At the DFT (r2SCAN) level, TiAl3-type InPd3 (+2.25% strain along [110], no Poisson relaxation) shows a density of states within about 0.2 eV of the Fermi level of 0.365 states/eV per atom, a mean Fermi velocity of 7.185 10⁵ m/s, an energy relative to the unstrained cell of 5.155 meV/atom and a uniaxial stress, positive in tension of 4.420 GPa.
At the MACE-MPA-0+D3(BJ) (machine-learned potential) level, Zn2CaSO6 (R-3, #148) shows a volume of 11.2 Å³/atom.
According to DFT (LDA), Tl2SiCl6 (Fm-3m, #225) has a hole mass (harmonic mean over directions) of 0.680 m_e, a shear modulus (Hill average) of 13.71 GPa, a Young's modulus (Hill average) of 35.26 GPa, an elastic constant C11 of 39.41 GPa and an elastic constant C12 of 21.45 GPa.
According to SOGGA, argyrodite Li6PO5Br (with the lattice vectors of Li6PO5Cl) has a theoretical band gap of 5.39 eV.
At the DFT (r2SCAN) level, CdAsO2Cl (P21/m) (on the lattice of CdSbO2Cl) (remark: without LO-TO splitting) shows a highest zone-center phonon frequency of 639 cm-1.
According to PET-MAD-S 1.6+D3(BJ) (machine-learned potential), BiNaSeTe (R3m, #160) has a volume of 29.2 Å³/atom.
According to hybrid DFT (HSE06), ZnIn2Te4 (P-42m) has a theoretical smallest direct gap of 1.456 eV. Experimentally, ZnIn2Te4 (phase not stated) has a smallest direct gap of 1.87 eV (300 K, unpolarized, reflection).
According to hybrid DFT (HSE06), CaCdAl8O14 (C2) has a mean electron effective mass of 0.45 m_e.
According to hybrid DFT (HSE06), Ga2Al2Cr (Fmmm, #69) has an elastic Debye temperature of 511.1 K.
At the DFT (PBEsol) level, BaO (F-43m, #216) shows a transverse speed of sound in a polycrystal of 1.390 km/s and an elastic Debye temperature of 160.2 K. When BaO (rock salt, Fm-3m) is measured, the transverse speed of sound is 2.473 km/s (280 K, adiabatic, Hill average of single-crystal constants, ultrasonic pulse) and the Debye temperature is 296.4 K (280 K, from elastic constants, Hill average of single-crystal constants).
According to optB88-vdW, L12 ZrPt3 (Pm-3m) has a density of states within about 0.2 eV of the Fermi level of 0.189 states/eV per atom and a mean Fermi velocity of 3.536 10⁵ m/s.
According to DFT (PBEsol), LiNa3Cs2P2 (Pm, #6) has a transverse speed of sound in a polycrystal of 1.558 km/s and an elastic Debye temperature of 168.3 K.